Computed values

Q: What does DFT-PBEsol give for layered hexagonal phase of AlN containing zinc at 8.33% and titanium at 8.33% of the cation sites, constrained to stay flat (wz (0001) in-plane lattice, ε∥ = +2%, 1 SQS, Al₄₀Zn₄Ti₄N₄₈) (remark: not checked against measurements)?
A: The energy difference from the wurtzite film, E − E_film(wurtzite) is 189.3 meV per formula unit.

Q: What does a mean-field microkinetic model on rev-vdW-DF2 (worse than guessing on published processes) give for thermal ALD of CuAl2 on Al/Cu-terminated θ-CuAl2(101) from Cu(P(CH3)3)Cp, then AlI3, then H2 (doses: 10 Pa for 2 s then 100 Pa for 10 s then 100 Pa for 10 s, with 5 s purges) (remark: this model missed its lab check; the precursor already loosens a ligand as it lands; the model has no sink for the precursor's carbon, so any that stays limits growth; saturation is unsure, as dense layers rebuild the surface; self-limited growth, off the film's composition, with solid C favoured)?
A: The net Al loading per cycle at T = 200 °C is 0.00 atoms/nm² and the net Cu loading per cycle at T = 200 °C is 1.6 atoms/nm².

Task: estimate the DFT (r2SCAN) result for one C atom captured by the N monovacancy in hexagonal tantalum mononitride (P6̄2m) (C coordinated by 5 Ta).
Answer: C vibrational energy ħω (lowest of three modes, frozen host lattice) 85 meV, intermediate ħω of the three localized C modes in a rigid host lattice 86 meV and highest vibrational mode energy ħω of C (host atoms fixed) 93 meV

Q: What does RPBE//rev-vdW-DF2 give for Ni(CH2CHCH2)2 adsorbed on Ni/Si-terminated NiSi(111) precovered with 5.2 Cl per nm² (1.16 nm² cell) (remark: the same calculation in rev-vdW-DF2 missed its lab check on clean surfaces; the layer rearranges into a higher form than its reference, and a lower one may exist; the search may have missed a lower arrangement of the layer)?
A: The adsorption energy ΔE_ads (exothermic negative) is 0.61 eV.